First-principles data

Calculations on calcium copper oxide (Ca$_{2}$CuO$_{3}$) (Immm) with r²SCAN yield a largest local spin moment inside an integration sphere of 0.48 Bohr magnetons. Measurements on Ca2CuO3 (Immm) find an ordered moment of 0.1 μB (for Cu, approximate value).

With r²SCAN, we obtain for strontium niobium oxide (Sr$_{3}$Nb$_{2}$O$_{8}$) (R$\bar{3}$m) a mean atomic volume of 15.7 Å3/atom.

Calculations on CsMoF7 (Pa-3) with r²SCAN yield a mean atomic volume of 16.6 Å3/atom.

Calculations on NaBe$_{2}$(BO$_{3}$)F$_{2}$ (C2) with r²SCAN yield a number of electrons in occupied 2p states per B atom of 1.1, an occupied B 2p band centre relative to the VBM of -4.02 eV, a number of electrons in occupied 2p states per O atom of 5.0, an occupied O 2p band centre relative to the VBM of -2.61 eV, a number of electrons in occupied 2p states per F atom of 5.7 and an occupied F 2p band centre relative to the VBM of -1.94 eV.

With r²SCAN, we obtain for the Y-Ni-Ir compound Y$_{3}$Ni$_{2}$Ir$_{7}$ (R$\bar{3}$m) a density of states at the Fermi level with spin-orbit coupling of 0.86 per eV per atom and an atomisation energy per atom including spin-orbit effects of 6.19 eV per atom.

Calculations on GdPSeS3 (P-1) with r2SCAN+rVV10 yield an effective hole mass for density of states calculations of 1.9 m_0, a valence-band effective DOS at 300 K of 6.4e+19 cm^-3 and a VB1–VB2 splitting in the spin channel of the VBM of 0.15 eV.

Calculations on calcite LuBO$_{3}$ with r2SCAN shifted to the HSE06 gap yield an ordinary refractive index at 589 nm of 1.81 and a n$_{c}$(589 nm) of 1.76.

With r²SCAN, we obtain for titanium copper arsenide (TiCuAs$_{2}$) (P4/nmm) (remark: metallic, and in good metals electrons carry most of the heat) a B/G ratio of 2.29, a P-wave velocity V$_{P}$ of 5.12 km/s, a transverse acoustic velocity of 2.69 km/s, an average sound velocity of 3.01 km/s, a T$_{D}$ of 359 K and a κ$_{L}$,min of 0.94 W m-1 K-1.